Crystal, Case, Theory, "mag. moment on the CuO (atomic spheres, 13.43 fs) [Bohr magnetons]", "mag. moment on the CuO (atomic spheres, 26.17 fs) [Bohr magnetons]", "mag. moment on the CuO (atomic spheres, 41.91 fs) [Bohr magnetons]", "mag. moment on the CuO (atomic spheres, 61.77 fs) [Bohr magnetons]", "mag. moment on the CuO (atomic spheres, 81.8 fs) [Bohr magnetons]", "mag. moment on the CuO (atomic spheres, 100.89 fs) [Bohr magnetons]"
O-modified Cu(111) (1.5 O nm⁻² added to the bare surface), "recoil ejection of CuO from the surface, kick along the outward normal to the group CuO as a whole with ligands that it shared with its neighbours, which has 9 Cu-Cu and 2 O-Cu bonds to the surface and whose Cu lies 1.09 Å below the highest atom, 0.66 nm² cell at 0 K, one trajectory after a recoil of 7.744 eV", r2SCAN molecular dynamics, 0.00, 0.00, 0.00, 0.00, 0.00, 0.00